{"compound": "tetragonal ZrCuGeAs", "space_group": "P4/nmm", "system": "(1 0 0) slab, t_film = 7.4 Å", "method": "hybrid DFT (HSE06)", "remark": "doubtful: it includes the strain energy of another functional's geometry", "surface energy [J/m2]": 1.65}
{"compound": "hexagonal Ti2Al", "space_group": "P63/mmc", "system": "(10-10) slab, t_film = 7.8 Å", "method": "PET-OMat-S (machine-learned potential)", "surface energy [J/m2]": 2.11}
{"compound": "hexagonal MnNi5", "space_group": "P-62m", "system": "(10-10) slab, t_film = 11.1 Å", "method": "DFT-PBEsol", "surface energy [J/m2]": 2.79}
{"compound": "monoclinic RuPS", "space_group": "P21/c", "system": "(0 0 1) slab, t_film = 5.4 Å", "method": "PET-OMAD-S (machine-learned potential)", "surface energy [J/m2]": 1.05}
{"compound": "tetragonal HfPd4Au4", "space_group": "I4/mmm", "system": "(0 0 1) slab, t_film = 3.9 Å", "method": "DFT-PBEsol", "surface energy [J/m2]": 1.68}
{"compound": "tetragonal Hf5Fe4Ga", "space_group": "P4/mmm", "system": "(1 1 0) slab, t_film = 8.8 Å", "method": "hybrid DFT (HSE06)", "remark": "doubtful: it includes the strain energy of another functional's geometry", "surface energy [J/m2]": 1.86}
{"compound": "Sc3Pt2Sn3", "space_group": "P-62m", "system": "(10-10) surface, 6.4 Å film", "method": "SOGGA", "remark": "doubtful: it includes the strain energy of another functional's geometry", "surface energy [J/m2]": 1.66}
{"compound": "trigonal PtB (platinum monoboride)", "space_group": "P-3m1", "system": "(10-10) slab, t_film = 8.0 Å", "method": "r2SCAN+SOC", "surface energy [J/m2]": 1.65}
{"compound": "monoclinic BaC2 (barium acetylide)", "space_group": "C2/c", "system": "(0 1 0) slab, t_film = 9.4 Å", "method": "hybrid DFT (HSE06)", "surface energy [J/m2]": 0.63}
{"compound": "tetragonal LaPd2Sb2", "space_group": "P4/nmm", "system": "(1 0 0) slab, t_film = 7.0 Å", "method": "DFT-PBEsol", "surface energy [J/m2]": 0.94}
{"compound": "monoclinic HfTaNiSi2", "space_group": "C2/m", "system": "(0 1 0) slab, t_film = 7.6 Å", "method": "PET-OMat-S (machine-learned potential)", "surface energy [J/m2]": 2.28}
{"compound": "Ca2MgAsSb", "space_group": "Cmc21", "system": "(100) surface, 6.6 Å film", "method": "DFT-PBEsol", "surface energy [J/m2]": 0.91}
{"compound": "hexagonal BaAgSi", "space_group": "P63/mmc", "system": "(11-20) slab, t_film = 10.9 Å", "method": "DFT (r2SCAN)", "surface energy [J/m2]": 0.79}
{"compound": "tetragonal CsNaHgTe2", "space_group": "I-4m2", "system": "(1 0 0) slab, t_film = 9.5 Å", "method": "DFT (r2SCAN)", "surface energy [J/m2]": 0.22}
{"compound": "hexagonal MgYbGa4", "space_group": "P-6m2", "system": "(11-20) slab, t_film = 4.4 Å", "method": "hybrid DFT (HSE06)", "remark": "doubtful: it includes the strain energy of another functional's geometry", "surface energy [J/m2]": 0.89}
{"compound": "monoclinic SrHOBr", "space_group": "C2/m", "system": "(0 1 0) slab, t_film = 4.2 Å", "method": "HISS", "remark": "doubtful: it includes the strain energy of another functional's geometry", "surface energy [J/m2]": 0.33}
{"compound": "tetragonal CaCu9Cd2", "space_group": "P4/mbm", "system": "(1 0 0) slab, t_film = 8.3 Å", "method": "PET-OMat-S (machine-learned potential)", "surface energy [J/m2]": 1.28}
{"compound": "MgSc2Hf", "space_group": "P4/mmm", "system": "(110) surface, 9.0 Å film", "method": "hybrid DFT (HSE06)", "remark": "doubtful: it includes the strain energy of another functional's geometry", "surface energy [J/m2]": 1.26}
{"compound": "hexagonal NaGaSi", "space_group": "P63/mmc", "system": "(11-20) slab, t_film = 8.2 Å", "method": "hybrid DFT (HSE06)", "remark": "doubtful: it includes the strain energy of another functional's geometry", "surface energy [J/m2]": 0.89}
{"compound": "orthorhombic Cu2SiS3", "space_group": "Fdd2", "system": "(0 1 0) slab, t_film = 5.5 Å", "method": "DFT (LDA)", "remark": "doubtful: it includes the strain energy of another functional's geometry", "surface energy [J/m2]": 0.61}
{"compound": "hexagonal ScS (scandium monosulphide)", "space_group": "P63/mmc", "system": "(10-10) slab, t_film = 12.3 Å", "method": "SCAN+rVV10", "remark": "doubtful: it includes the strain energy of another functional's geometry", "surface energy [J/m2]": 1.13}
{"compound": "L21 ScPt2In", "system": "(1 1 0) slab, t_film = 11.5 Å", "method": "DFT-PBEsol", "surface energy [J/m2]": 1.24}
{"compound": "Ti2Rh", "space_group": "I4/mmm", "system": "(001) surface, 14.5 Å film", "method": "r2SCAN+D3(BJ)-ATM", "surface energy [J/m2]": 3.10}
{"compound": "hexagonal La3PdSn3Ge2", "space_group": "P-62m", "system": "(10-10) slab, t_film = 6.6 Å", "method": "BEEF-vdW", "remark": "doubtful: it includes the strain energy of another functional's geometry", "surface energy [J/m2]": 0.69}